Calculations on one Br atom on a suspended h-BN monolayer with a B-centred tetravacancy (the B and its three nearest neighbours removed) with RPBE-D3(0) on r2SCAN+rVV10 geometries (remark: barely checked against measurements) yield a binding energy (at its deepest site, against the free atom, positive if bound) of 1.38 eV, an energy relative to ½ Br2 (at its deepest site) of -0.26 eV and an energy relative to an adatom on the pristine sheet (at its deepest site) of -0.90 eV. Calculations on a free-standing fluorite (Fm-3m) CeO2(111) slab with 6 cation layers (1×2 cell, bare, doped with 2 Gd for Ce and 1 O vacancy per 102 Å² cell, dopants in the outermost cation layer) with r2SCAN on r2SCAN+rVV10 geometries (remark: the same calculation in r2SCAN+rVV10 missed its lab check) yield a segregation energy from the film's middle (negative if favorable) of -0.044 eV per Gd. With DFT-HSE06, we obtain for Mo hopping between interstitial positions in GaAs (gallium arsenide) (path: the lowest for long-range travel, charge 0) (remark: a change of spin could lower the barrier; the same calculation in r2SCAN missed its lab check) a migration volume (positive if pressure raises the barrier) of 19.6 Å³, a slope of the migration barrier with tensile biaxial strain in the (001) plane (minimum over orientations) of -118 meV/%, a slope of the migration barrier with tensile biaxial strain in the (001) plane (maximum over orientations) of -67 meV/%, a slope of the migration barrier with tensile strain under uniaxial stress along [110] (minimum over orientations) of -73 meV/% and a slope of the migration barrier with tensile strain under uniaxial stress along [110] (maximum over orientations) of -7 meV/%. With DFT-PBEsol, we obtain for the band of the C-H stretch of CH bonded to two C and two Mo (4 modes per cell) at the reacting site before the step C5H5* → C5H4* + H* (earlier: Cp is adsorbed alone) on adsorbate-free Mo(110) (1.1 nm² cell) (remark: such values missed their lab check in r2SCAN+rVV10) a harmonic wavenumber (intensity-weighted mean) of 3047 cm-1. Calculations on the clean TaC(100) surface with an adsorbed Sb_6 cluster (lowest form found, unreacted with the surface) with DFT-PBEsol (remark: the same calculation in r2SCAN+rVV10 missed its lab check) yield a binding energy per atom against isolated adatoms (positive if bound) of -0.27 eV, an energy to detach one atom as an isolated adatom of -0.21 eV, a binding energy per atom against free atoms (positive if bound) of 3.33 eV and an energy to split into adsorbed clusters of 3 and 3 atoms of -0.29 eV. With ωB97M-V//ωB97X-D3(BJ), we obtain for the reactant complex of the gas-phase ligand exchange Cu(P(CH3)3)Cp + Al(CH3)3 → Cu(P(CH3)3)(CH3) + Al(CH3)2Cp (singlet) (remark: not checked against measurements) an enthalpy at 298 K relative to the separated reactants of -41.4 kJ/mol. Calculations on a regular Si-Si bond with 2 added H atoms near the SiO2/Si0.75Ge0.25(001) interface, Si0.75Ge0.25 strained to Si (1.5 Å into the Si0.75Ge0.25 from interface 1) with HISS (remark: one site in one model; one charge is only metastable; includes a wider rearrangement of the stack; its depth differs with its charge; the same calculation in HSE06 missed its lab check) yield a transition level above valence band of Si0.75Ge0.25 (+1/0) of -0.11 eV. With HISS, we obtain for O at an interstitial site in a-Ga2O3 (at a site where it rests at charge 0 as a peroxide ion, with O bonded to Ga at 1.93 Å, Ga at 1.95 Å, and O bonded to Ga at 1.93 Å, Fermi level at the conduction band minimum, against ½O2) (remark: a learned potential made the glass; not checked against measurements, and a related check on crystals missed; one site in one model; includes a lasting rearrangement of the glass) a formation energy (charge -2) of -3.14 eV. With HISS, we obtain for W_C in diamond (carbon) (net spin 1 μB at charge -1 and 0 μB at charge -2, in a metastable form at charge -1) (remark: such values missed their lab check) an emission width at 0 K (electron capture at charge -1) of 0.30 eV and an emission width at 0 K (hole capture at charge -2) of 0.25 eV. With CCSD(T)//ωB97X-D3(BJ), we obtain for the gas-phase dissociative electron attachment e⁻ + AlCl2(OtBu) → AlCl2⁻ + OtBu (remark: not checked against measurements) a thermochemical threshold energy at 0 K of 2.71 eV. Calculations on a freestanding 1.09 nm (110) film of Al3Ru2 in I4/mmm, no. 139 (5 atomic layers) with DFT-r2SCAN (remark: not checked against measurements) yield an excess energy over the bulk crystal (0 K) of 0.344 eV/atom and an excess energy per nominal surface area (0 K) of 2.22 J/m². Calculations on interstitial P in zinc-blende GaP in F-43m (net spin 0 μB at charge +1 and 1 μB at charge 0, in a metastable form at charge 0) with DFT-HSE06 (remark: such energies were too low in their lab check) yield a vertical emission energy if radiative (electron capture at charge +1) of 0.31 eV, a vertical photoionization energy (electron release from charge 0) of 1.20 eV, a vertical emission energy if radiative (hole capture at charge 0) of 1.06 eV and a vertical photoionization energy (hole release from charge +1) of 1.95 eV. Calculations on Hf on Zr's site next to Mg on Zr's site in monoclinic ZrO2 in P21/c (charge -1, spin 1/2, about C1 symmetry, nucleus: O with 2 Zr at 1.99 to 2.02 Å and 1 Mg at 2.14 Å, 2.77 Å from the atom with the most spin) with r2SCAN on HSE06 geometries (remark: this charge is never the stable one; in a test radical the isotropic part was over 25% off the all-electron value) yield an isotropic ¹⁷O hyperfine coupling a of -6.32 MHz and an axial ¹⁷O hyperfine coupling b (A∥ = a + 2b) of -6.70 MHz. With ωB97M-V//ωB97X-D3(BJ), we obtain for the gas-phase protolysis GeH4 + HBr → GeH3Br + H2 (remark: this method missed its lab check on activation energies) an activation enthalpy at 298 K (from separated reactants, singlet path) of 161.8 kJ/mol. With DFT-PBEsol, we obtain for Al2Se2Te quintuple layer of α-In2Se3 type (Te-Al-Se-Al-Se from the top) (the polar form is the one with its fourfold metal below, in a form with sixfold metals and the middle anion off-centre, on its own relaxed lattice) (remark: not checked against measurements; the gap closes away from the polar form, so it's sensitive to the k-mesh) an energy relative to the polar form of 94.09 meV per 5-atom cell. Calculations on gaseous IrF2 (name: iridium difluoride) with G0W0@ωB97X-D3(BJ)//ωB97X-D3(BJ) (remark: not checked against measurements) yield a binding energy of occupied level 1 (counted from the highest, with levels of like energy grouped) of 9.9 eV, a binding energy of occupied level 2 (counted from the highest, with levels of like energy grouped) of 11.0 eV, a binding energy of occupied level 3 (counted from the highest, with levels of like energy grouped) of 11.2 eV, a binding energy of occupied level 4 (counted from the highest, with levels of like energy grouped) of 11.7 eV, a binding energy of occupied level 5 (counted from the highest, with levels of like energy grouped) of 14.6 eV and a binding energy of occupied level 6 (counted from the highest, with levels of like energy grouped) of 15.3 eV. With ωB97X-D3(BJ), we obtain for the reactant complex of the gas-phase ligand exchange Cu(P(CH3)3)(acac) + AlCl3 → Cu(P(CH3)3)Cl + Al(acac)Cl2 (singlet; acac: acetylacetonate) an entropy at 298 K and 1 bar relative to the separated reactants of -188.1 J/(mol K) and a total Hirshfeld charge on the first reactant's atoms of 0.31 e. With DFT-r2SCAN, we obtain for α-Ga2O3 (R-3c) with Ce at 3.12% of the Ga positions and a dopant density of 1.3 × 10²¹ /cm³ (periodic array of neutral dopants, at the undoped r2SCAN lattice, no spin-orbit coupling) (remark: the same calculation in HSE06 missed its lab check; dopant states pin the Fermi level, so the carrier count is an estimate) an optical effective mass along c (undoped host with as many electrons in rigid bands) of 0.332 m_e and an optical effective mass perpendicular to c (undoped host with as many electrons in rigid bands) of 0.320 m_e. With r2SCAN with semicore states, we obtain for an O atom (bonded to 3 Ga at 1.86 to 1.88 Å) in amorphous In-Ga oxide (In:Ga = 1:5) (defect-free, quenched sample 8) (remark: such values missed their lab check; a learned potential made the glass) a quadrupole coupling C_Q of ¹⁷O of 5.31 MHz. Calculations on the reaction in which H2O2 keeps its own O–O bond while splitting the Ge–O bond of GeF3–OSi(OH)3 (a cluster model of germanium silicate) in water (3 further explicit waters, etchant at 1 mol/L, associative path) with r2SCAN-D4/SMD//B3LYP-D4 (remark: this method missed its lab check) yield a Gibbs energy of the fourth transition state relative to the separated reactants (Ge-O breaks, 25 °C) of -12.3 kJ/mol and a Gibbs energy of the product complex relative to the separated reactants (25 °C) of -19.5 kJ/mol. Calculations on the (Lu_Hf–Nb_Hf) defect complex in monoclinic hafnium oxide in P2_1/c, no. 14 (charge 0, atom: O with 1 Nb at 1.89 Å, 1 Hf at 2.18 Å and 1 Lu at 2.21 Å, 1.9 Å from the defect) with r2SCAN ΔSCF (remark: such values missed their lab check) yield a core-level O 1s binding-energy shift (relative to the same site in the perfect crystal) of 0.19 eV, a core-level O 1s binding-energy shift (relative to the mean over O's sites in the perfect crystal) of -0.06 eV, an initial-state part of the O 1s shift (relative to the same site in the perfect crystal) of 0.45 eV and a final-state (screening) part of the O 1s shift (relative to the same site in the perfect crystal) of -0.26 eV. Calculations on an added S atom (bonded to 2 Si at 2.15 to 2.18 Å with an angle of 89°; 0.7 Å into the amorphous SiO2 from the interface) at a Si dangling bond (backed by three Si, a model of the Pb1 centre) with added S (charge +1; at the interface) in a stack of SiO2 on Si(001) with PBEsol ΔSCF on HSE06 geometries (remark: atoms' shifts narrowly missed their lab check; one small model of the interface) yield a core-level S 2p3/2 binding energy (from the valence band maximum of Si, calibrated to one measured line) of 161.99 eV. With HISS, we obtain for Sc_Ce in fluorite ceria (net spin 3 μB at charge +2 and 2 μB at charge +1) (remark: the same atoms are lower as another defect) a mass-weighted displacement ΔQ between the charge states (+2/+1) of 3.77 amu^½ Å and a largest displacement of an atom between the charge states (+2/+1) of 0.26 Å. With RPBE on rescaled r2SCAN geometries, we obtain for a suspended 0.84 nm diameter [001]-oriented nanowire of ZrSi2 (zirconium disilicide) in Cmcm, no. 63 (12 atoms per repeat, as Zr4Si8) a largest atomic magnetic moment of 0.33 μB, a lowest atomic magnetic moment (negative if opposed to the largest) of -0.04 μB and a net sum of the atomic magnetic moments (per 12-atom cell) of 0.25 μB.